Task: estimate the hybrid DFT (HSE06) result for C_Si-C_N in β-silicon nitride (charge +2, spin 1/2, on the N site with 3 Si at a mean 1.73 Å, about Cs symmetry, nucleus: C with 2 N at 1.36 Å and 1 C at 1.47 Å, part of the defect, 1.47 Å from the atom with the most spin).
Answer: principal ¹³C hyperfine value (smallest in size) -31.8 MHz, principal ¹³C hyperfine value (middle in size) -33.9 MHz, principal ¹³C hyperfine value (largest in size) -37.7 MHz and core-polarization part of the isotropic ¹³C hyperfine coupling 3.09 MHz

Q: What does rev-vdW-DF2//r2SCAN+rVV10 give for the reaction InCl3* + PEt3(g) → InCl3(PEt3)* at a top In atom (originally bonded to 5 O) on bare bixbyite-type In2O3(111) (simulation cell with a 1.78 nm² cross-section parallel to the surface) (remark: not checked against measurements; a state may be metastable; the last uptake includes an O atom's return to its site)?
A: The reaction energy of the ligand's uptake is -1.43 eV.

Q: What does r2SCAN + T-matrix and Boltzmann transport give for S on Ge's site in diamond-cubic Ge (Fd-3m) (charge +1, 1 unpaired electron, no free-carrier scattering, 1e20 defects/cm³) (remark: this method missed its lab check on dopants that give free carriers; leaves out scattering by the defect's spin or reorientation; sensitive to a small gap between the defect's levels)?
A: The lattice thermal conductivity at 300 K (free paths limited by boundaries to 20 nm) is 6.71 W/(m K), the lattice thermal conductivity at 300 K (free paths limited by boundaries to 100 nm) is 12.1 W/(m K) and the lattice thermal conductivity at 300 K (free paths limited by boundaries to 1000 nm) is 18.2 W/(m K).

Q: What does HSE06-D3(BJ)//r2SCAN+rVV10 give for the ligand transfer F* + AlCl3 → Cl* + AlFCl2, which hands Cl to a top Hf atom (originally bonded to 5 F and 3 O) on fluorinated (-111) facet of m-HfO2 carrying 18.3 F per square nanometre (simulation cell with a 1.31 nm² cross-section parallel to the surface) (remark: not checked against measurements; the starting site has a lower form; the surface is metastable, as it has a lower form)?
A: The adsorption energy before reaction (negative if bound) is -1.51 eV.

Task: estimate the transition-state theory on HSE06-D3(BJ)//r2SCAN+rVV10 result for (ethylcyclopentadienyl)(pyrrolyl)ruthenium adsorbed on a full inhibitor layer of bis(dimethylamino)dimethylsilane (bound by SiMe2(NMe2)2 + H* → SiC4H12N* + C2H7N; 2.1 per nm²), less one molecule per cell, on a-SiO2 (4.1 OH/nm²) (1.45 nm² supercell, gas pressure 10 Pa) (remark: not checked against measurements; one patch of a glass that a learned potential made; the reference layer relaxed to a lower form; the slab has a lower form; with estimated vibrations).
Answer: log10 of the equilibrium fractional coverage by the intact molecule, ignoring reactions (250 °C) -3.2

Q: What does PBE0-D3(BJ)/SMD//B3LYP-D4 give for the aqueous-phase attack of the OH⁻ ion that cleaves the Si–N bond of SiH(OH)2-NHSiH3 (a cluster representing silicon nitride) (extra explicit waters: 3, etchant: 1 M, mechanism: associative, path: alternative to the lowest found) (remark: this method missed its lab check; ωB97M-V's Si-N barriers are far below those from measured etch rates)?
A: The Gibbs energy barrier at 25 °C (largest rise from the reactants or any minimum reached first) is 50.5 kJ/mol.

Task: estimate the DFT (r2SCAN) result for an O atom (bonded to 1 In and 2 Ga; 2.45 Å from the defect) at interstitial H (charge -1; as a hydroxyl; nearest metals In at 2.6 Å, Zn at 2.6 Å, Ga at 2.7 Å, Ga at 2.8 Å and In at 3.0 Å) in amorphous InGaZnO4 (a-InGaZnO4) (remark: not checked against measurements; a learned potential made the glass; metals trap two of the electrons, and in HSE06 such forms are almost never as stable as charge +1; includes a lasting rearrangement of the glass; without the cell's charged background, about 0.2 eV higher per unit of positive charge; with the core hole its sign may differ).
Answer: initial-state O 1s binding-energy shift (relative to its element's mean in the defect-free film) -0.05 eV and initial-state O 1s binding-energy shift (relative to the same atom without the defect) 0.04 eV

Task: estimate the HSE06 ΔSCF on r2SCAN+rVV10 geometries result for a C atom (bonded to 3 H and Al; one of 3 alike) of intact adsorbed AlMe3 on a-Al2O3 (7.2 OH/nm²) (at a coverage of 0.90/nm²) (remark: its lab check passed, but had no case like this; one small patch, and a learned potential made the glass; the surface is metastable, as it has a lower form; at best metastable, as a reacted form is lower; a bond of the surface opens).
Answer: core-level C 1s binding energy (from the vacuum level of the adsorbate-free surface, calibrated to one measured line) 287.89 eV

Task: estimate the hybrid DFT (HSE06) result for the point defect H_As in zinc-blende gallium arsenide (remark: spin-orbit coupling matters here, and is left out; a charge may not be stable).
Answer: transition level above valence band (0/-2) 1.08 eV and transition level below conduction band (0/-2) 0.27 eV

Task: estimate the PBE0-D3(BJ)/SMD//B3LYP-D4 result for the wet-etch step in which HF in water breaks the Mo-O bond of the MoO3 cluster model MoO2(OH)-OMoO2OH (microsolvated by 3 extra waters, 1 mol/L etchant, metal binds the entering ligand first) (remark: this method missed its lab check; the change with temperature is unreliable; the metal has fewer neighbors than in many solids, so may react far more easily than its film; the metal may hold too few waters; ωB97M-V's barriers on metals are below measured ones; forms with a further bridge, which can be much lower, were left out).
Answer: log10 of the Eyring rate per bond in s⁻¹ (80 °C, 1 mol/L of etchant) 6.4

Task: estimate the scalar-relativistic ωB97M-V result for the Be + Re system (two neutral atoms in free space) (lowest-lying state found, classical elastic scattering, repulsive part of the interaction, vs. relative kinetic energy) (remark: not checked against measurements).
Answer: momentum-transfer cross section (at 100 eV) 2.36 Å², momentum-transfer cross section (at 300 eV) 1.33 Å², momentum-transfer cross section (at 1000 eV) 0.626 Å² and momentum-transfer cross section (at 3000 eV) 0.277 Å²

Task: estimate the optB88-vdW//rev-vdW-DF2 result for the reaction Al(N(CH3)2)Cl2* → AlCl2* + N(CH3)2* on Al-terminated Al3Ta(110) (remark: this method puts whole depositions too far uphill).
Answer: reaction energy (each species adsorbed separately) 0.70 eV

Task: estimate the r2SCAN-D4/SMD//B3LYP-D4 result for the splitting of the silicon model compound SiH2(SiH3)-SiH3 at the Si-Si bond by the F⁻ anion in water (explicit solvation by 3 further H2O, 1 mol dm⁻³ etchant, by an associative mechanism) (remark: this method missed its lab check; no saddle was found, so a constrained structure stands in for it).
Answer: Gibbs energy of the second transition state relative to the separated reactants (Si-Si breaks, 25 °C) 103.8 kJ/mol

Task: estimate the DFT (PBEsol) result for wurtzite AlN co-doped with Mg (8.33% of cation sites) and Ta (4.17% of cation sites) (zero stress, single Al42Mg4Ta2N48 SQS, homogeneous polarization switching via the nonpolar h-BN-like phase) (remark: not checked against measurements).
Answer: switching barrier 145.2 meV per formula unit, energy of the reversed state relative to the start, with the dopants left in place 3.2 meV per formula unit and spontaneous polarization (half the charge switched along c) 128.9 μC/cm²

Task: estimate the RPBE result for diffusion of the Al vacancy in bulk CsCl-type IrAl (remark: not checked against measurements).
Answer: migration barrier 2.22 eV

Task: estimate the harmonic transition-state theory on optB88-vdW//rev-vdW-DF2 result for RuCl(CO)3* → Ru(CO)3* + Cl* on the Al-terminated RuAl(100) surface (remark: the same calculation in rev-vdW-DF2 missed its lab check on barriers).
Answer: log10 of the forward rate constant in s⁻¹ (200 °C) 12.9, log10 of the forward rate constant in s⁻¹ (300 °C) 13.1, log10 of the forward rate constant in s⁻¹ (400 °C) 13.1 and log10 of the backward rate constant in s⁻¹ (300 °C, per site at unit coverages) -0.3

Q: What does DFT (PBEsol) give for the molybdenum impurity atom on the (111) facet of Cu (copper) (Fm-3m) (Mo dopant occupying a surface Cu lattice site in the middle of the terrace, one dopant per 7.6 Å step length, non-reconstructed (332) vicinal slab, 11.7 Å terraces, close-packed B-step with a triangular microfacet) (remark: converged only to about 0.04 eV)?
A: The change in the work function from the clean surface's is 0.09 eV.

Q: What does harmonic transition-state theory on r2SCAN+rVV10//rev-vdW-DF2 give for scission of surface-bound MoO2(C2H5)Cl into surface-bound MoO2Cl and C2H5 on Mo(110) (remark: the same calculation in rev-vdW-DF2 missed its lab check on barriers; the barrier may be too low, as DFT didn't follow the whole path; an earlier saddle may be higher)?
A: The log10 of the forward rate constant in s⁻¹ (200 °C) is 8.4, the log10 of the forward rate constant in s⁻¹ (300 °C) is 9.1, the log10 of the forward rate constant in s⁻¹ (400 °C) is 9.6 and the log10 of the backward rate constant in s⁻¹ (300 °C, per site at unit coverages) is 5.8.

Task: estimate the scalar-relativistic Hartree-Fock result for the Fe + Kr system (two neutral atoms in free space) (lowest-lying state found, classical elastic scattering, repulsive part of the interaction, vs. relative kinetic energy) (remark: not checked against measurements).
Answer: momentum-transfer cross section (at 100 eV) 4.01 Å², momentum-transfer cross section (at 300 eV) 2.42 Å², momentum-transfer cross section (at 1000 eV) 1.30 Å² and momentum-transfer cross section (at 3000 eV) 0.650 Å²

Task: estimate the DFT (r2SCAN) result for an O atom (bonded to 3 In and 1 Zn; 3.68 Å from the defect) at an O vacancy holding one H (charge +1; as H on metal; the missing O was bonded to 1 In and 3 Zn; nearest metals Zn at 2.0 Å, Zn at 2.1 Å, Zn at 2.4 Å, In at 2.5 Å and In at 3.0 Å) in amorphous In-Ga-Zn oxide (In:Ga:Zn = 3:1:1) (remark: not checked against measurements; a learned potential made the glass; without the cell's charged background, about 0.2 eV higher per unit of positive charge; with the core hole its sign may differ).
Answer: initial-state O 1s binding-energy shift (relative to its element's mean in the defect-free film) 0.03 eV and initial-state O 1s binding-energy shift (relative to the same atom without the defect) 0.10 eV

Task: estimate the rev-vdW-DF2 result for a 5-layer stack of GaS in AbbA CaaC AbbA CaaC AbbA stacking (stacking listed bottom to top, anions in uppercase) (remark: not checked against measurements).
Answer: spacing between the facing atomic planes of layers 1 and 2 (from the bottom) 3.129 Å, spacing between the facing atomic planes of layers 2 and 3 (from the bottom) 3.132 Å, spacing between the facing atomic planes of layers 3 and 4 (from the bottom) 3.132 Å and spacing between the facing atomic planes of layers 4 and 5 (from the bottom) 3.129 Å

Q: What does a collision-limit estimate on r2SCAN-D4//PBE0-D3(BJ) give for the gas-phase reaction [InMe2(vinyl)]2 → 2 InMe2(vinyl) (remark: not checked against measurements)?
A: The log10 of an upper bound on the high-pressure rate constant in s⁻¹ (200 °C) is 10.1, the log10 of an upper bound on the high-pressure rate constant in s⁻¹ (300 °C) is 11.8 and the log10 of an upper bound on the high-pressure rate constant in s⁻¹ (400 °C) is 12.9.

Task: estimate the r2SCAN-D4/SMD//B3LYP-D4 with no outer waters result for the aqueous equilibrium [MoO2F2(H2O)2] + HF ⇌ [MoOF3(OH)(H2O)] + H2O (remark: not checked against measurements, and ωB97M-V/SMD's mean absolute error on binding constants is 8.1 log units).
Answer: log10 of the equilibrium constant at 25 °C -0.9

Q: What does TASK give for an O vacancy with added H near the interface of amorphous SiO2 on amorphous InGaZnO4 (model 2) (0.5 Å into the amorphous SiO2 from interface 2) (remark: one site in one model; the passivant doesn't stay bonded at the defect; its depth differs with its charge; the same calculation in HSE06 missed its lab check)?
A: The transition level above valence band of amorphous InGaZnO4 (+3/+1) is 1.30 eV.

Task: estimate the harmonic transition-state theory on r2SCAN+rVV10//rev-vdW-DF2 result for the surface step COOH(ads) → CO2(ads) + H(ads) on CsCl-structured RuSi(110) with mixed Ru/Si termination (remark: the same calculation in rev-vdW-DF2 missed its lab check on barriers).
Answer: log10 of the forward rate constant in s⁻¹ (200 °C) 1.7, log10 of the forward rate constant in s⁻¹ (300 °C) 3.7, log10 of the forward rate constant in s⁻¹ (400 °C) 5.1 and log10 of the backward rate constant in s⁻¹ (300 °C, per site at unit coverages) 0.5

Q: What does rev-vdW-DF2 give for the band of the symmetric Si-C stretch of CH3 bonded to Ru and Si (mixed with the skeletal bend at Ru bonded to C, 9 Ru and Si; one mode per cell) at the reacting site before the step Cl* + SiMe3* → SiMe3Cl (earlier: SiMe3Cl dissociates at its bond to Cl) on Ru(0001) (clean) (cell covering 1.0 square nanometres) (remark: such values missed their lab check in r2SCAN+rVV10)?
A: The harmonic wavenumber is 559 cm-1.

Task: estimate the DFT (r2SCAN) result for an In atom (neighbours O at 2.01, 2.08 and 2.08 Å; H at 1.83 Å; nearest metal Ga at 3.17 Å; 1.83 Å from the defect) at an O vacancy holding one H (charge -1; as H on metal; the missing O was bonded to 2 In and 2 Zn; nearest metals In at 2.1 Å, Zn at 2.2 Å, Zn at 2.3 Å, In at 2.4 Å and In at 2.8 Å) in amorphous InGaZnO_x (In/Ga/Zn molar ratio 4/2/3) (remark: such values missed their lab check, which had only other elements; a learned potential made the glass; it may ionize in a larger cell; metals trap two of the electrons, and in HSE06 such forms are almost never as stable as charge +1; the sign means little, as η is near 1).
Answer: quadrupole coupling C_Q of ¹¹⁵In -153 MHz and field-gradient asymmetry η 0.89

Task: estimate the HSE06 ΔSCF result for a Hf atom (bonded to 5 O at 2.01 to 2.35 Å and 2 As at 2.80 to 2.96 Å; 1.1 Å into the amorphous HfO2 from the interface) in a stack of HfO2/GaAs(110) stack (remark: atoms' shifts narrowly missed their lab check; one small model of the interface; the frozen core made Hf's shifts 21% too large in test molecules).
Answer: core-level Hf 4f binding-energy shift (relative to the mean line inside the amorphous HfO2) -0.47 eV

Task: estimate the hybrid DFT (HSE06) result for oxygen vacancy (V_O) in amorphous indium gallium oxide with In:Ga = 3:1 (180-atom supercell, sample 6, E_F at the CBM, referenced to ½O2) (remark: a learned potential made the glass; not checked against measurements).
Answer: formation energy at the most stable site (charge +2) 1.48 eV and formation energy at the most stable site (charge 0) 2.18 eV

Q: What does r2SCAN-D4//PBE0-D3(BJ) give for the gas-phase reaction TaF4(SMe) → TaF4 + SMe (remark: not checked against measurements)?
A: The bond dissociation enthalpy at 298 K is 315.2 kJ/mol.

Q: What does RPBE ΔSCF on r2SCAN+rVV10 geometries give for an O atom (in C5MoO5; bonded to C, and to W of the surface; one of 2 alike) of reacted Mo(CO)6 (split into C5MoO5 (on W) and CO (on W)) on W(110) (clean surface) (at a coverage of 0.88/nm²) (remark: its lab check passed, but had no case like this; other products may be lower)?
A: The core-level O 1s binding energy (from the Fermi level, calibrated to one measured line) is 530.66 eV.

Q: What does r2SCAN+rVV10 give for Ge:Hf0.5Zr0.5O2, monoclinic P21/c, with Ge on 6.25% of cation sites and uncompensated V_O on 1.56% of O sites (0 GPa, Hf15Zr15Ge2O63 quasirandom supercell, single configuration) (remark: not checked against measurements)?
A: The Hill bulk modulus is 179 GPa and the Hill shear modulus is 90 GPa.